Calculated properties

Within DFT (PBE), SnSrTi2O6 (P4/mmm) (remark: doubtful) is found to have a CBM effective mass of 0.64 m0.
SnO (Cmc21, orthorhombic) was studied in rev-vdW-DF2, where its CBM effective mass equals 0.30 m0.
Li2SrTa2O7 (I4/mmm) was studied in DFT (r2SCAN), where its CBM effective mass equals 0.45 m0.
MgZnSi2O6 (C2/c) was studied in DFT (PBE), where its CBM effective mass equals 0.47 m0.
Within DFT (PBE), TiZrSrBaO6 (P4/n, tetragonal) is found to have a CBM effective mass of 0.63 m0.
Within DFT (PBEsol), AlGa2In2P5 (Cm, monoclinic) (biaxially strained by -1% in the (010) plane) (remark: doubtful) is found to have a CBM effective mass of 0.37 m0.
Within DFT (r2SCAN), LiNO3 (R-3c, rhombohedral) is found to have a CBM effective mass of 3.82 m0.
Al2O3 (Pna21, orthorhombic) (biaxially strained by +2.4% in the (010) plane, cell otherwise fixed) was studied in DFT (r2SCAN), where its CBM effective mass equals 0.37 m0.
Within GFN1-xTB (tight binding), ordered Sn0.2Si0.8C (R3m, rhombohedral) is found to have a CBM effective mass of 0.60 m0.
Within DFT (r2SCAN), Hf2LaKO6 (I-42m, tetragonal) (remark: doubtful) is found to have a CBM effective mass of 2.14 m0.
BiHfBaKO6 (F-43m, cubic) (pressure: 12 GPa) was studied in mBJ, where its CBM effective mass equals 0.39 m0.
Within DFT (PBE), an ultrathin sheet of V2Sn3O8 (under an in-plane biaxial strain of +3.6%) is found to have a CBM effective mass of 1.49 m0.